Computed values

| Compound | Space group | System | experiment | Theory | Result |
|---|---|---|---|---|---|
| Mg₂SiO₄ (magnesium orthosilicate) | P3̄m1, No. 164 | tin on the silicon site (SnSi), 25% Sn | undoped Mg2SiO4 (forsterite, Pnma): band gap = 8.7 eV (300 K, normal-incidence specular reflectance) | TASK | theoretical largest eigenvalue gap in the neighborhood of the Fermi level 5.027 eV; theoretical energy separation between the highest filled and lowest empty states 5.027 eV |
| Hf₂TiS₄Se₂ | P3̄m1, No. 164 | - | - | PBE0 | theoretical largest eigenvalue gap in the neighborhood of the Fermi level 1.468 eV; theoretical energy separation between the highest filled and lowest empty states 1.468 eV |
| Sc2InN3 | P2/m | neutral In-on-Sc antisite (site 1 of 3), 24-atom cell | - | OFR2 | theoretical largest eigenvalue gap in the neighborhood of the Fermi level 1.444 eV; theoretical energy separation between the highest filled and lowest empty states 1.444 eV |
| Cd₃ZnSn₂O₈ | Imm2, No. 44 | neutral cadmium-on-tin antisite (CdSn), 28-atom cell | - | HSE06 | theoretical largest eigenvalue gap in the neighborhood of the Fermi level 1.399 eV; theoretical energy separation between the highest filled and lowest empty states 0.000 eV; total magnetization of the cell 2 μB; largest local magnetic moment (spin contribution) 0.383 μB |